Computed values

Formula & Space group & Theory & Remark & Highest phonon wavenumber at q = 0 (without LO–TO splitting) [cm-1] \\
\hline
NaAgPtCl6 & P312 & PBEsol & without LO-TO splitting & 334 \\